Cu7Al6(10-11) surface [R-3m], 4.1 Å thick | PBEsol | DOS within ~0.2 eV of E_F: 0.466 states/eV per atom